We ran DFT-PBEsol on rhombohedral Ca-Ru-Cu compound CaRuCu$_{2}$ [R3m] and found that its K$_{0}$ is 77 GPa.
We ran DFT-PBEsol on K3In2I5 [C2/m] and found that its K$_{0}$ is 14 GPa.
When VNiSi [Imma] is calculated with hybrid DFT (HSE06), the K$_{0}$ is 232 GPa.
When trigonal In$_{2}$GaPAs$_{2}$ [P3m1] is calculated with DFT-PBEsol, the K$_{0}$ is 62 GPa.
We ran PET-OMat-S (machine-learned potential) on tetragonal sodium gallium sulfide NaGaS$_{2}$ [I4/mcm] and found that its K$_{0}$ is 30 GPa.
When hexagonal Ti$_{3}$Mo$_{3}$Ge$_{2}$Si [P-62m] is calculated with DFT-PBEsol, the K$_{0}$ is 188 GPa.
When Al6ZrSn [Amm2] is calculated with PET-OMat-S (machine-learned potential), the K$_{0}$ is 75 GPa.
We ran PET-OMat-S (machine-learned potential) on TaW2S4 [C2/m] and found that its K$_{0}$ is 130 GPa.
We ran B3LYP on monoclinic sodium copper gold carbide Na$_{3}$Cu$_{2}$AuC$_{6}$ [C2/m] and found that its K$_{0}$ is 40 GPa.
We ran DFT-PBEsol on tetragonal K$_{2}$MgGeO$_{4}$ [I-4] and found that its K$_{0}$ is 57 GPa.
We ran DFT-PBEsol on cubic iridium palladium silicide IrPdSi [F-43m] and found that its K$_{0}$ is 232 GPa.
When tetragonal strontium nickel tin silicide SrNiSn$_{2}$Si [I4mm] is calculated with DFT-PBEsol, the K$_{0}$ is 75 GPa.
We ran PET-OMat-S (machine-learned potential) on tetragonal yttrium rhodium nickel boride YRh$_{2}$NiB [P4/mmm] and found that its K$_{0}$ is 169 GPa.
We ran DFT-PBEsol on half-Heusler VRuSb [F-43m] and found that its K$_{0}$ is 179 GPa.
When SrPtP2 [P2/m] is calculated with DFT-PBEsol, the K$_{0}$ is 79 GPa.
We ran DFT (r2SCAN) on monoclinic Au$_{2}$TeS$_{3}$ [Cc] and found that its K$_{0}$ is 16 GPa.
We ran PET-OMAD-S (machine-learned potential) on hexagonal tantalum boride TaB$_{4}$ [P6$_{3}$/mmc] and found that its K$_{0}$ is 238 GPa.
When hexagonal zirconium zinc carbide Zr$_{2}$ZnC [P6$_{3}$/mmc] is calculated with SevenNet-0 (machine-learned potential), the K$_{0}$ is 112 GPa.
When orthorhombic strontium lutetium silver selenide SrLuAgSe$_{3}$ [Cmcm] is calculated with PET-OMAD-S (machine-learned potential), the K$_{0}$ is 47 GPa.
We ran HISS on TaRuCoZn [F-43m] and found that its K$_{0}$ is 254 GPa.
We ran HISS on cubic Ru-Pt-Zn-Al compound RuPtZnAl [F-43m] and found that its K$_{0}$ is 223 GPa.
We ran DFT-PBEsol on tetragonal Hf-Pt-Ga compound HfPt$_{6}$Ga [P4/mmm] and found that its K$_{0}$ is 249 GPa.
We ran SevenNet-0 (machine-learned potential) on tetragonal Ti-Pd-Al compound Ti$_{2}$PdAl$_{8}$ [P4/mmm] and found that its K$_{0}$ is 102 GPa.
When monoclinic strontium thorium bromide SrThBr$_{6}$ [C2/m] is calculated with rVV10, the K$_{0}$ is 18 GPa.